1. AlBN$_2$ (Amm2, no. 38): rev-vdW-DF2 lattice constant a 11.59 Å, lattice constant b 5.976 Å, lattice constant c 4.767 Å, density 2.648 g/cm³, mean distance to the nearest neighbour 1.543 Å
2. TiO$_2$(B) (C2/m, no. 12), -2% uniaxial strain along [010]: TPSS calculated smallest direct gap 3.102 eV [measured: unstrained TiO2 (anatase, I41/amd): smallest direct gap = 3.5 eV]